We ran r2SCAN on Na10Be4Si4O17 in P-43m (remark: signs depend on the cell's orientation) and found that its purely electronic Pockels coefficient r41 is 0.18 pm/V.
We ran r2SCAN+SOC on p-type conduction in RbAl(NH₂)₄ in P4/n (remark: The holes are so heavy that they may hop rather than move in bands, which the calculation assumes) and found that its Seebeck coefficient at 900 K and a carrier concentration of 1e+18 cm⁻³ is 821 uV/K, its Seebeck coefficient at 900 K and a carrier concentration of 1e+19 cm⁻³ is 623 uV/K, its Seebeck coefficient at 900 K and a carrier concentration of 1e+20 cm⁻³ is 424 uV/K and its Seebeck coefficient at 900 K and a carrier concentration of 1e+21 cm⁻³ is 222 uV/K.
We ran r2SCAN on CuInSiS₄ in I4̄ and found that its formation enthalpy is -0.70 eV atom⁻¹.
We ran r2SCAN+U and HSE06 on KNa2FeO3 in Pnma and found that its ion-clamped dielectric constant is 3.04, its refr. index is 1.74, its linear birefringence is 0.057, its below-bandgap Fresnel reflectance is 0.073, its electronic polarizability α_e is 9.94 Å³ per formula unit and its largest ω_LO among the polar modes is 733 1/cm.